| Compound | Symmetry | Case | Functional | Remark | Result |
|---|---|---|---|---|---|
| wurtzite GaN | P63mc | Ti on Ga's site, charge 0, spin 1/2, about Cs symmetry, nucleus: Ga with 4 N at 1.94 to 1.96 Å, 3.16 Å from the atom with the most spin, mean of 2 alike | PBEsol on HSE06 geometries | - | CQ(⁶⁹Ga) -4.17 MHz; Voronoi spin population of the atom 0.006 electrons |
| monoclinic InGaZnO4 | P2/m | vacancy-vacancy pair (VIn–VO), Ga and Zn ordered in rows, charge 0, spin 1/2, on the In site with 6 O at a mean 2.19 Å and the O site with 3 In and 1 Zn at a mean 2.12 Å, about Cs symmetry, nucleus: Ga with 5 O at 1.87 to 2.16 Å, 3.71 Å from the atom with the most spin, mean of 2 alike | HSE06 | - | CQ(⁶⁹Ga) 9.29 MHz; η 0.45; Voronoi spin population of the atom -0.001 electrons |
| β-Ga2O3 | C2/m | carbon-fluorine pair (CO–FO), charge 0, spin 1/2, on the O site with 3 Ga at a mean 1.91 Å and the O site with 3 Ga at a mean 1.87 Å, about C1 symmetry, nucleus: Ga with 3 O at 1.87 to 1.91 Å and 1 C at 1.89 Å, 1.89 Å from the atom with the most spin | r2SCAN on HSE06 geometries | this charge is never the stable one | CQ(⁶⁹Ga) -41.2 MHz; Voronoi spin population of the atom 0.010 electrons |